First-principles data

r²SCAN gives the (001) surface of NaCl-type tin(II) selenide (d_slab = 6.0 Å) a mean NN distance of 2.686 Å, a distance between the top and bottom atomic planes of the slab of 2.862 Å and a shortest interatomic distance of 2.686 Å.

GGA-PBEsol gives the (010) surface of NiPtRu2 (space group Cm) (d_slab = 8.0 Å) a mean NN distance of 2.510 Å, a distance between the top and bottom atomic planes of the slab of 6.636 Å and a shortest interatomic distance of 2.463 Å.

GGA-PBEsol gives a (001)-oriented film of Hg2Mg (around 14 Å in thickness, indices relative to the ordered structure's axes, outermost Hg exchanged for Ag) a mean NN distance of 2.845 Å, a thickness t measured between outermost atomic centres of 11.23 Å and a distance from a substituted site to the nearest host atom in the film of 2.755 Å.

rev-vdW-DF2 predicts that a freestanding sheet of CGePbTe (space group P3m1) (1 ML) has a mean NN distance of 2.280 Å, a thickness t measured between outermost atomic centres of 5.688 Å and a lattice constant a of 3.313 Å.